Simulation summary

[optB88-vdW//rev-vdW-DF2] Cl-transfer step from adsorbed SiCl(CH3)3 to the Ru(0001) surface, SiCl(CH3)3* → Si(CH3)3* + Cl* (remark: the same calculation in rev-vdW-DF2 missed its lab check): intrinsic activation energy of the surface step, from the adsorbed reactant = 0.63 eV, TS energy vs. gas-phase reactant = -0.15 eV
[optB88-vdW//rev-vdW-DF2] OH* → H* + O* on O-precovered Mo(110) (10.7 O atoms/nm²), in-plane cell area 1.12 nm² (remark: the same calculation in rev-vdW-DF2 missed its lab check on clean surfaces' barriers; the layer has a lower arrangement that the search missed): intrinsic activation energy of the surface step, from the adsorbed reactant = 1.28 eV, change in transition-state energy from the clean surface, with both energies relative to the gas = 0.71 eV